Relaxed structures from a DFT study of the gas-phase ligand exchange TiBr4 + In(CH3)3 → Ti(CH3)Br3 + In(CH3)2Br

They can include metastable forms and fragments. Learned potentials proposed many of the starting structures.

The products' complex (4 Br, 3 C, 9 H, 1 In and 1 Ti atoms, singlet), relaxed in ωB97X-D3(BJ):
18
pbc="F F F"
Ti 1.301 1.079 1.595
Br 1.173 -1.417 1.11
Br 1.492 0.506 3.871
Br 2.914 2.763 1.533
Br 1.058 1.323 -0.996
In -0.137 -1.039 -1.206
C -0.493 1.992 1.8
H -0.583 2.447 2.795
H -1.215 1.162 1.694
H -0.638 2.732 1.002
C 1.026 -2.106 -2.622
H 0.782 -1.786 -3.645
H 2.089 -1.904 -2.429
H 0.847 -3.188 -2.539
C -2.138 -0.692 -0.58
H -2.362 0.383 -0.647
H -2.257 -1.014 0.465
H -2.859 -1.242 -1.201
